Computed values

Cs2PtI4 [P4/mmm] by derived from HSE06, and from the study of doping limits (r2SCAN+rVV10, against HSE06's band edges) -> separation of the n-type and p-type Fermi-level pinning energies 0.97 eV